Computed values

formula & space group & system & method & remark & calculated direct gap E_g,dir [eV] \\
\hline
ordered InTe₀.₅Se₀.₅ & P6₃mc, No. 186 & 2D sheet, 2 layers & WC & - & 0.824 \\
(001) NbGaF₆ surface & Fm3̄m, No. 225 & 9.0 Å film & LDA & - & 3.320 \\
BaTeI & Immm & (010) surface, 16.2 Å film & HSE06 & - & 1.910 \\
(100) Zn₂AlNO₂ surface & Cmc2₁, No. 36 & 4.7 Å film & HSE06 & - & 3.438 \\
(110) Cs₂AgIrCl₆ surface & Fm3̄m, No. 225 & 7.1 Å film & HSE06 & - & 2.303 \\
(101̄1) ordered Sn₀.₅Ge₀.₅ surface & P6₃/mmc, No. 194 & 10.9 Å film, hydrogen-capped & HSEsol & - & 1.091 \\
(010) Ga₅PAs₃Sb surface & Imm2, No. 44 & 8.1 Å film & HSE03 & - & 1.272 \\
Ga₂SnI₆ & R3, No. 146 & 2D sheet, 2 layers & HSE06+D3 & - & 2.893 \\
BaBi2O4 & R-3m & sheet, 3 layers & HSE06+D3 & - & 3.806 \\
BiRhBr₆ & C2, No. 5 & 2D sheet, 1 layer & TM & - & 1.799 \\
LiInSi₂O₆ & C2/c, No. 15 & - & HSE12 & - & 6.374 \\
K2BF6 & Cm & (010) surface, 10.4 Å film & HSE06 & doubtful: the gap is so narrow that the bands may be crossed or inverted & 0.087 \\